DFT results

an As vacancy with added Cl near the interface of Al2O3 on As-terminated In0.5Ga0.5As(001), 1.1 Å into the In0.5Ga0.5As from interface 1, the upper As-terminated (001) face of In0.5Ga0.5As against Al2O3 | HSE06 (remark: one site in one model; a metastable level; the glass itself may hold the carrier; includes a wider rearrangement of the stack; its depth differs with its charge; this method missed its lab check) | ε(+1/0) − E_VBM, In0.5Ga0.5As 0.49 eV
V_Ga close to the coherent In0.5Ga0.5As/InP(001) heterointerface, In0.5Ga0.5As strained to InP, 2.3 Å into the In0.5Ga0.5As from interface 1, site bonded to 4 As | r²SCAN (remark: one site in one model; one charge is only metastable; the same calculation in HSE06 missed its lab check) | ε(-2/-3) − E_VBM, In0.5Ga0.5As 0.42 eV